Simulation summary

At the r²SCAN level, Si: the Si(001) surface with 1 C, 1 Si, 1 Sn and 2 H added, structure 7b2b21 shows an energy change from the start of -0.43 eV. At the PBEsol level, SiC: 4H-SiC with 3 C, 1 P and 1 H added, and 1 Si removed, in charge state +1, structure ef56b2 shows an energy change from the start of 1.12 eV. According to PBEsol, GaAs: GaAs with 3 As added, in charge state −1, structure efc6e0 has an energy change from the start of -0.26 eV. At the r²SCAN level, HfO2: polar orthorhombic HfO2 with 2 Si and 2 H added, and 2 Hf removed, structure 58a71e shows an energy change from the start of -2.95 eV.